Calculated properties

[rev-vdW-DF2] bare Rh(111) surface, ordered monolayer of the thiol C4H10S (R-SH → RS* + ½ H2, R = butyl), 5.36 molecules per nm², 1 per cell (remark: this kind of calculation missed its lab check; such tilts were far too large): tail-group tilt (from surface normal) = 2 degrees